Compound & Space group & Case & Theory & Remark & Result \\
\hline
CsCl-type CoSi & Pm-3m & +1.2% biaxial strain in the (111) plane & DFT (LDA) & - & volume 10.3 Å³/atom \\
BaCaF$_2$Cl$_2$ & #99 & -0.8% [001] uniaxial strain & DFT (PBEsol) & - & calculated band gap 4.90 eV \\
ordered Ge$_{0.25}$Si$_{0.75}$ & #160 & biaxially strained by +1.5% in the (0001) plane & PET-OMat-S (machine-learned potential) & - & energy relative to the unstrained cell 5.567 meV/atom; mean in-plane stress, positive in tension 2.732 GPa \\
BeHg$_3$O$_4$ & #121 & - & AM05 & doubtful: it includes the strain energy of another functional's geometry & formation energy -0.72 eV/atom \\